LDA gives the point defect Va_Co⁰ in beta-cobalt metal (27-atom host supercell) a density of states N(E) averaged over approximately EF ± 0.4 eV of 1.299 states/eV per atom, a spin polarization near the Fermi level of -45.36 %, a cell spin magnetic moment of 41.16 Bohr magnetons and a largest on-site spin moment of 1.639 Bohr magnetons.
HSE gives Mg7Ge7CN13 [R3, no. 146] a computed maximum gap around the Fermi energy of 2.162 eV, a computed energy separation between the highest filled and lowest empty states of 0.956 eV and a largest on-site spin moment of 0.360 Bohr magnetons.
GGA-PBEsol predicts that the point defect Va_Mg⁰ in MgCd3Se2Te2 [Pm, no. 6] (32-atom cell, μi = μi(pure element)) has a formation energy of 3.46 eV.
revPBE predicts that a (110)-oriented VMn surface [Pm-3m, no. 221] (9.9 Å thick film) (remark: doubtful) has an E_vac − EF of 4.63 eV.
r2SCAN+D3(BJ) gives 2H-WSSe [P63mc, no. 186] a mean atomic volume of 19.2 Å³/atom.
MACE-MPA-0 (machine-learned potential) gives Cs4TeSe5 [Cm, no. 8] an aggregate shear-wave velocity VS of 1.154 km s⁻¹ and an elastic Debye temperature θD of 110.5 K.
HSE gives an atomically thin sheet of In5GaSe6 an electron affinity of 3.97 eV.
GGA-PBE predicts that a (100)-oriented TaNbAsP surface [Imm2, no. 44] (5.0 Å thick film) has an E_vac − EF of 4.64 eV.
LDA predicts that Pb2Sn2SeS3 [Fmm2] has a mean atomic volume of 24.8 Å³/atom.
GGA-PBEsol gives the (110) surface of Ti2AuCu [P4mm] (4.5 Å film) a mean nearest-neighbor separation of 2.540 Å, a vertical distance between the film's topmost and bottommost nuclei of 2.383 Å and a shortest interatomic distance of 2.472 Å.
HSE gives the (11-20) surface of Pb2SnSe3 [P-3m1] (4.3 Å film) an IP of 4.99 eV.
revPBE gives a (110)-oriented B2 YAu surface (7.6 Å thick film) an E_vac − EF of 3.14 eV.
r2SCAN+SOC predicts that Sn substituting for Al in In3Al3SbP2As3 [P31m] (1 in 9) (remark: doubtful: it includes the strain energy of another functional's geometry) has an energy of substitution of 1.67 eV.
GGA-PBE predicts that Zn substituting for Al (site 1 of 2) in B3Al2P5 [Cm] (1 in 6) (remark: doubtful) has a cell spin magnetic moment of 0.192 Bohr magnetons and a largest on-site spin moment of 0.020 Bohr magnetons.
HSE predicts that a thin film exposing the (0001) face of aluminum(III) oxide (with a thickness of about 9 Å) has an IP of 7.91 eV.
GGA-PBE predicts that Al6P3Sb2As [C2, no. 5] has a shortest interatomic distance of 2.414 Å.